{"formula": "CuCo2S4 (copper cobalt sulfide)", "sg": "Fd-3m, cubic", "case": "(100) surface plane", "xc": "RPBE", "ΔE_H (RPBE) [eV]": -0.15}
{"formula": "Hf2Ce5O12", "sg": "C2/m, monoclinic", "xc": "r2SCAN", "remark": "the magnetic order is undecided", "largest atom-resolved magnetic moment [μB]": 0.84, "magnetisation μ_0M [T]": 0.00}
{"formula": "V2NbTe6", "sg": "C2/m, monoclinic", "xc": "r2SCAN+rVV10", "calculated band gap E_g [eV]": 0.00}
{"formula": "GeVTe6(201) surface", "sg": "C2/m, monoclinic", "xc": "r2SCAN+rVV10", "surface energy [J m⁻²]": 0.23}
{"formula": "PbHfO3 (lead hafnate)", "sg": "Amm2, orthorhombic", "case": "(100) surface plane", "xc": "r2SCAN+rVV10", "surface energy [J m⁻²]": 1.19}
{"formula": "Hf5Ge4", "sg": "Pnma, orthorhombic", "case": "temperature: 1200", "xc": "PET-MAD", "maximum minus minimum axial CTE (300–1200 K, uMLIP MD) [10⁻⁶/K]": 1.2}
{"formula": "Mg2Ag5Ga3", "sg": "C2/c", "xc": "r2SCAN", "net magnetic moment μ [μ_B/atom]": 0.00}
{"formula": "Mo4Sr5Ba7N16(012) surface", "sg": "P2_1, monoclinic", "xc": "r2SCAN", "remark": "may be polar", "surface energy [J m⁻²]": 0.95}
{"formula": "FeSbSe", "sg": "P2_1/c, monoclinic", "case": "start: r²SCAN", "xc": "G0W0@r2SCAN", "min. E_g^dir (G0W0, r2SCAN start) [eV]": 0.85, "G₀W₀/r²SCAN gap difference E_g(direct) − E_g(fundamental) [eV]": 0.02}
{"formula": "Te2SeO7", "sg": "Pmn2_1, orthorhombic", "xc": "r2SCAN+rVV10", "heat of formation [eV/atom]": -0.94}
{"formula": "TiCd2O4", "sg": "Pbam, orthorhombic", "xc": "the RPA on formation and cohesion (on r2SCAN's orbitals)", "cohesive energy in the random-phase approximation [eV/atom]": 4.43}
{"formula": "TlAg5Y6", "sg": "Cmmm, orthorhombic", "xc": "r2SCAN", "heat of formation [eV/atom]": -0.35}
{"formula": "FeKP", "sg": "P4/nmm, tetragonal", "xc": "r2SCAN+rVV10", "compression modulus [GPa]": 35}
{"formula": "HgLiAsO4", "sg": "C2, monoclinic", "xc": "r2SCAN", "atomic volume [Å3/atom]": 14.7}
{"formula": "WIn6O12", "sg": "R-3, rhombohedral", "case": "neutral O vacancy, O-rich", "xc": "r2SCAN", "formation enthalpy [eV]": 3.95}
{"formula": "Be16Zn15GeSe32", "sg": "I-4, tetragonal", "case": "no spin", "xc": "B3LYP", "atomic volume [Å3/atom]": 20.8}